Simulation summary

| compound | space group | system | functional | remark | result |
|---|---|---|---|---|---|
| δ-Ni2Si(100) slab in which one Ni atom 0.7 Å below the Ni-terminated surface is replaced by Sn | - | axis convention b < a < c, Sn relaxes away from the substitutional site | RPBE on rescaled rev-vdW-DF2 geometries | the same calculation in rev-vdW-DF2 missed its lab check on pure metals; reference state: a host atom moved far off its site | segregation energy (from the like site 3.8 Å deep, negative if this site is favored) -2.52 eV |
| aqueous conversion of [Co(C4H4NO2)(H2O)5]⁺ (octahedral, quartet, ligand bound by 1 amide N) to [Co(C4H4NO2)(H2O)4]⁺ (trigonal bipyramidal, quartet, ligand bound by 1 amide N) | - | balanced by liquid water; ligand, in any protonation state: succinimidate | PBE0-D3(BJ)/SMD//B3LYP-D4 with no outer waters | not checked against measurements | standard Gibbs energy change at 25 °C 15.1 kJ/mol |
| alpha-Al2O3 | R-3c | F on O's site next to Ga on Al's site, charge -1, atom: F with 3 Al at 1.77 to 2.05 Å, 1 O at 2.21 Å and 1 Ga at 2.31 Å, part of the defect | r²SCAN | - | Bader charge of F (ground state) -0.96 e |
| bare Cu(111) surface | - | reaction Hf(NMe2)4 → C8H23HfN4* + H* (by C-H scission; Hf(NMe2)4 = tetrakis(dimethylamido)hafnium) at a full inhibitor layer of trichloro(propyl)silane (bound by Si(nPr)Cl3 → SiC3H7Cl2* + Cl*; 2.0 per nm²), less one molecule per cell,, at a gas pressure of 10 Pa, in a 1.48 nm² simulation cell | transition-state theory on r2SCAN+rVV10 | not checked against measurements; the inhibitors move aside, over an unknown barrier; with estimated vibrations | Arrhenius activation energy of the reaction from the adsorbed state (250 °C) 0.58 eV; log10 of the prefactor of the reaction from the adsorbed state in s⁻¹ (250 °C) 9.9; log10 of the rate constant of the reaction from the adsorbed state in s⁻¹ (250 °C) 4.3; log10 of the reverse rate constant in s⁻¹ (250 °C) 8.3; log10 of the reaction probability per collision (250 °C) -3.8 |
| sodium thallide | Cmcm, #63 | DFT structure at the r2SCAN level, a axis longest and c shortest | GGA-PBEsol | - | ballistic conductance per area (across the (001) plane) 0.504 ×10¹⁵ S/m²; ballistic conductance per area (across the (100) plane) 0.268 ×10¹⁵ S/m²; ballistic conductance per area (across the (010) plane) 0.528 ×10¹⁵ S/m²; ballistic conductance per area (across the (110) plane) 0.463 ×10¹⁵ S/m²; ballistic conductance per area (across the (101) plane) 0.485 ×10¹⁵ S/m²; ballistic conductance per area (across the (011) plane) 0.496 ×10¹⁵ S/m² |
| reaction SnH(NH2)2(g) → Sn(NH2)2(g) + H(g) | - | - | r2SCAN-D4//ωB97X-D3(BJ) | not checked against measurements | bond dissociation energy at 0 K 1.17 eV |
| atomic aluminum at the coherent boundary between (111)-oriented Cu and two-layer h-BN | - | one solute per 0.66 nm² of interface, lattice-matched at 1:1 surface cells with a 0° twist, mismatch strain of 0.7% and 0.7% taken up by BN | rev-vdW-DF2 | not checked against measurements; an idealized interface, with no sites tried inside the BN | segregation energy from a substitutional site in bulk Cu (negative if bound) (most stable site) -0.07 eV |
| amorphous In-Ga-Zn oxide (In:Ga:Zn = 1:2:1) | - | 36 Ga atoms, defect-free, quenched sample 4 | r2SCAN with semicore states | such values missed their lab check; a learned potential made the glass | mean size of the quadrupole coupling C_Q of ⁷¹Ga (over all) 17.5 MHz; mean size of the quadrupole coupling C_Q of ⁷¹Ga (over the 25 bonded to 4 O) 17.7 MHz; mean size of the quadrupole coupling C_Q of ⁷¹Ga (over the 11 bonded to 5 O) 17.2 MHz |
| wurtzite GaN with Mg on 8.33% of the cation sites and Ti on 8.33% of the cation sites | - | (0001) film at +2% biaxial strain, one quasi-random Ga40Mg4Ti4N48 cell | r2SCAN+rVV10 | - | effective coordination number of N 3.9; mean bond length of N 1.969 Å |
| amorphous mixed oxide of indium, gallium and zinc in the atomic proportions 1:1:2 | - | Zn atom (bonded to 4 O; 3.56 Å from the defect) at interstitial H (charge -1; as H on metal; nearest metals Zn at 1.7 Å, In at 1.9 Å, Ga at 2.9 Å, Zn at 3.4 Å and Zn at 3.5 Å) | r²SCAN | not checked against measurements; a learned potential made the glass; usually not the lowest form at this charge; without the cell's charged background, about 0.2 eV higher per unit of positive charge; with the core hole its sign may differ | initial-state Zn 1s binding-energy shift (relative to its element's mean in the defect-free film) 0.29 eV; initial-state Zn 1s binding-energy shift (relative to the same atom without the defect) 0.10 eV |
| clean (001)-oriented monoclinic HfO2 surface | - | surface Hf atom (bonded to 5 O, and to O of the adsorbate; 0.9 Å below the adsorbate-free surface's top heavy atom; one of 2 alike) beside reacted H2O (split into OH (on Hf) and H (on O)), adsorption density 0.95 nm⁻² | HSE06 ΔSCF on r2SCAN+rVV10 geometries | its lab check passed, but had no case like this; the surface is metastable, as it has a lower form; other products may be lower; less sure for a transition metal in a compound | core-level Hf 4f7/2 binding-energy shift (relative to the substrate's own line) -0.09 eV |
| cubic aluminum phosphide | - | copper interstitial, +1 charge state, 1 × 10²⁰ defects per cm³, excluding phonon scattering by free carriers | r2SCAN + T-matrix and Boltzmann transport | this method missed its lab check on dopants that give free carriers; the defect's scattering is probably a little low | mean phonon-defect scattering rate from the force-constant change alone (1 THz) 0.0059 ns⁻¹; mean phonon-defect scattering rate from the force-constant change alone (1.5 THz) 0.042 ns⁻¹; mean phonon-defect scattering rate from the force-constant change alone (2 THz) 0.20 ns⁻¹; mean phonon-defect scattering rate from the force-constant change alone (3 THz) 4.3 ns⁻¹; mean phonon-defect scattering rate from the force-constant change alone (4 THz) 25 ns⁻¹; mean phonon-defect scattering rate from the force-constant change alone (6 THz) 37 ns⁻¹ |
| free-standing (011) slab of polar orthorhombic (Pca21) ZrO2 with 8 cation layers | - | polarization along c, 1 OH⁻ adsorbed on the positive surface and 1 H⁺ on the negative surface per 38 Å² cell | r2SCAN+rVV10 | not checked against measurements | change from the bulk in the spacing between cation layers 1 and 2 (counted from the polarization's positive face) -22.5 %; change from the bulk in the spacing between cation layers 2 and 3 (counted from the polarization's positive face) 11.1 %; change from the bulk in the spacing between cation layers 3 and 4 (counted from the polarization's positive face) -3.4 %; change from the bulk in the spacing between cation layers 4 and 5 (counted from the polarization's positive face) 2.9 %; change from the bulk in the spacing between cation layers 5 and 6 (counted from the polarization's positive face) -2.5 %; change from the bulk in the spacing between cation layers 6 and 7 (counted from the polarization's positive face) 5.0 % |
| rutile SnO2 | P42/mnm | Al on Sn's site, charge 0, spin 1/2, about C2v symmetry, nucleus: Al with 6 O at 1.85 to 2.12 Å, part of the defect, 2.12 Å from the atom with the most spin | PBEsol on HSE06 geometries | the isotropic part lacks core polarization | isotropic ²⁷Al hyperfine coupling a -12.0 MHz; axial ²⁷Al hyperfine coupling b (A∥ = a + 2b) 0.34 MHz |
| IGZO | P2/m, #10 | zinc-on-gallium antisite complexed with a zinc-on-gallium antisite, cation-ordered supercell, global-minimum configuration found per charge state | HSEsol | the supercell may bias an open shell's anisotropy; not checked against measurements | lowest principal value of the elastic dipole (positive if it expands the crystal) (charge -1, Fermi level at the valence band top) 2.8 eV; middle principal value of the elastic dipole (positive if it expands the crystal) (charge -1, Fermi level at the valence band top) 5.5 eV; highest principal value of the elastic dipole (positive if it expands the crystal) (charge -1, Fermi level at the valence band top) 9.8 eV |
| oxygen interstitial defect in amorphous In-Ga-Zn oxide of metal composition In:Ga:Zn = 3:1:2 | - | averaged across sites | HSE | a learned potential made the glass; not checked against measurements, and a related check on crystals missed | transition level above valence band (0/-2) 1.49 eV |